Simulation summary

PET-OMAD-S (machine-learned potential) run on ZnLi₂SiS₄ (space group I4̄2m, #121) finished: bulk modulus K = 49 GPa
PET-MAD-S 1.6 (machine-learned potential) run on PbGe₃ (space group Cmcm, #63) finished: bulk modulus K = 51 GPa
EAM (force field) run on CuMo₃ (space group P2/m, #10) finished: bulk modulus K = 176 GPa
SevenNet-l3i5+D3(BJ) (machine-learned potential) run on Cd₂La₄SrBaO₁₀ (space group I422, #97) finished: bulk modulus K = 91 GPa
PET-OMat-S (machine-learned potential) run on AlAgTa (space group P4/nmm, #129) finished: bulk modulus K = 115 GPa
PET-OMat-S (machine-learned potential) run on SnAgCuBeTe₄ (space group I4̄, #82) finished: bulk modulus K = 45 GPa
DFT-PBEsol run on ZnHgMgS₃ (space group Pmm2, #25) finished: bulk modulus K = 65 GPa
DFT-HSE06 run on BaSrZnAg (space group F-43m) finished: bulk modulus K = 22 GPa
SevenNet-l3i5 (machine-learned potential) run on Cd3Zn2Se2S2Te (space group Imm2) finished: bulk modulus K = 51 GPa
SevenNet-l3i5 (machine-learned potential) run on PdRb₂F₃Cl (space group Amm2, #38) finished: bulk modulus K = 13 GPa
DFT-HSE06 run on Sn₄PtPd (space group P4/mmm, #123) finished: bulk modulus K = 101 GPa
PET-MAD-S 1.6+D3(BJ) (machine-learned potential) run on InScTe₃ (space group P2₁/m, #11) finished: bulk modulus K = 28 GPa
DFT-PBEsol run on TiHf₃C₄ (space group Pmmm, #47) finished: bulk modulus K = 250 GPa
DFT-PBEsol run on Ta2Nb3Mn (space group R-3m) finished: bulk modulus K = 205 GPa
SevenNet-l3i5 (machine-learned potential) run on PtBaF₆ (space group R3̄m, #166) finished: bulk modulus K = 45 GPa
DFT-PBEsol run on BiRbK₂F₆ (space group R3, #146) finished: bulk modulus K = 26 GPa